Simulation summary

Task: estimate the r²SCAN+D3(BJ) result for MgAg₂MoSe₄ (I4̄) (remark: not the ground state).
Answer: volume 25.8 Å³/atom

Task: estimate the BEEF-vdW result for EuAg₂Ga₂ (I4/mmm).
Answer: net magnetic moment 1.44 μB/atom

Q: What does SCAN+rVV10 give for Ir4ZnGa3 (P4/mmm)?
A: The density of states within about 0.2 eV of the Fermi level is 0.142 states/eV per atom.

Task: estimate the PET-OMat-S (machine-learned potential) result for Fe₂Mn₃Pd₄ (C2/m) (remark: not the ground state).
Answer: volume 14.2 Å³/atom

Q: What does PBEsol+DMFT give for Co₄AgRu₅ (P4/mmm) (-2% [100] uniaxial strain)?
A: The largest lasting moment of a d shell in the paramagnet is 0.435 μB, the largest instantaneous moment of a d shell is 1.585 μB and the mass enhancement of the quasiparticles is 1.544.

Q: What does SevenNet-l3i5 (machine-learned potential) give for Zr₃TaSi₄C₈ (P1)?
A: The formation energy is -0.14 eV/atom.

Q: What does DFT-PBEsol give for ThBi (P6₃/mmc)?
A: The lowest optical phonon at the zone centre (negative if imaginary) is 80.41 cm⁻¹.

Task: estimate the MS-PBEl result for Hf₂SnO (Fdd2) (P = 4 GPa).
Answer: volume 17.5 Å³/atom

Task: estimate the r²SCAN+D3(BJ) result for W₄S₄Te₃Se (Cm) (under uniaxial strain of -2.4% in the [010] direction, other dimensions fixed).
Answer: energy relative to the unstrained cell 8.405 meV/atom and uniaxial stress, positive in tension -5.455 GPa

Task: estimate the r²SCAN+rVV10 result for CsTaCl₃ (P6₃/mmc) (remark: doubtful: it includes the strain energy of another functional's geometry).
Answer: formation energy -1.51 eV/atom

Q: What does DFT-HSE06 give for Cs₂NiBi₂ (Cmcm)?
A: The volume is 40.3 Å³/atom.

Task: estimate the rev-vdW-DF2 result for VHfPtSe₆ (P3m1).
Answer: formation energy -0.77 eV/atom